Computed values

With DD-RSH-CAM, we obtain for an O_i center in zinc-blende gallium(III) antimonide (F-43m) a minimum O–Ga interatomic distance in charge state 0 of 1.80 angstrom and a minimum O–Ga interatomic distance in charge state -2 of 1.94 angstrom.